compound & system & theory & remark & ¹⁷O NMR quadrupolar coupling parameter C_Q [MHz] & asymmetry parameter of the nuclear quadrupole interaction \\
\hline
amorphous In-Ga-Zn oxide (In:Ga:Zn = 3:2:1) & O atom (bonded to 3 In and 1 Ga; 3.14 Å from the defect) at interstitial H (charge +1; as a hydroxyl; nearest metals Zn at 2.3 Å, In at 2.4 Å, In at 2.6 Å, In at 2.7 Å and In at 3.5 Å) & DFT (r2SCAN) & such values missed their lab check; a learned potential made the glass & -2.90 & 0.32 \\